Simulation summary

compound, case, method, remark, result
H_i at the Si3N4/Al0.25Ga0.75N interface for both polarities of Al0.25Ga0.75N, "1.7 Å into the amorphous Si3N4 from interface 1, the metal face, (0001), of Al0.25Ga0.75N against Si3N4, bonded to 1 N at charge +1, bonded to 1 Ga at charge -1", r²SCAN, one site in one model; shallow levels aren't counted; the defect moves or rebonds away from this site, stable charge with the Fermi level at the VBM of Al0.25Ga0.75N 1 e; stable charge with the Fermi level at the CBM of Al0.25Ga0.75N -1 e
uncharged aqueous species [MoOF3(HF)(H2O)], "distorted octahedral, doublet", B3LYP-D4/C-PCM with no outer waters, -, shortest bond length from Mo to F 1.915 Å; longest bond length from Mo to F 1.924 Å; bond length from Mo to HF 2.648 Å; bond length from Mo to oxo 1.659 Å; bond length from Mo to water 2.106 Å
amorphous In-Zn oxide (In:Zn = 2:1), "In atom (neighbours O at 2.13, 2.13, 2.14, 2.17 and 2.22 Å; nearest metal In at 3.19 Å; 2.17 Å from the defect) at an O vacancy (charge +1; the missing O was bonded to 3 In; nearest metals In at 1.9 Å, In at 2.1 Å, In at 2.2 Å, Zn at 3.5 Å and Zn at 3.6 Å)", r²SCAN, not checked against measurements; a learned potential made the glass; the structure isn't a minimum in HSE06; it may ionize in a larger cell; this method's Ga and In couplings were 30 to 70% too small in two measured radicals; the isotropic part lacks core polarization; this form is never the stable one in HSE06, isotropic ¹¹⁵In hyperfine coupling 295 MHz; principal ¹¹⁵In hyperfine value (smallest in size) 283 MHz; principal ¹¹⁵In hyperfine value (middle in size) 285 MHz; principal ¹¹⁵In hyperfine value (largest in size) 317 MHz
H⁺ dissociation from aqueous [PtCl3(H2O)]⁻ to form [PtCl3(OH)]²⁻, -, ωB97M-V/SMD//B3LYP-D4 with no outer waters and a literature proton hydration energy, this method missed its lab check; the method's mean absolute error on like measurements is 4.1 log units, pKa at 25 °C 8.3; standard Gibbs energy of reaction at 25 °C 47.1 kJ/mol